Calculated properties

AlSbSe$_3$ (Cmc2$_1$, #36) | r2SCAN+rVV10 and r2SCAN | frequency of the strongest Raman-active phonon: 194 1/cm | percentage contribution of the strongest mode to the total integrated Raman intensity: 34 | scattering efficiency of the strongest Raman line: 5000 ×10⁻⁹ per cm per sr | summed Raman efficiency ΣS_i (all peaks): 15000 ×10⁻⁹ per cm per sr | average electronic dielectric constant: 8.30